Simulation summary

gas-phase oxidative addition CoCp(CO) + Si2H6 → Co(SiH3)2Cp(CO) by ωB97X-D3(BJ) => net atomic charge of Co in the product from Hirshfeld population analysis -0.06 e
gas-phase oxidative-addition pathway from Co(CO)3 + Si2H6 to Co(SiH3)2(CO)3 by ωB97X-D3(BJ) (remark: the bond is only partly broken in the product) => net atomic charge of Co in the product from Hirshfeld population analysis -0.07 e
gas-phase oxidative-addition pathway from Co(CH2CHCH2)(CO)2 + HCl to CoH(CH2CHCH2)Cl(CO)2 by ωB97X-D3(BJ) (remark: a species has a lower, rearranged form; the path may end in a higher isomer of the product) => net atomic charge of Co in the product from Hirshfeld population analysis 0.04 e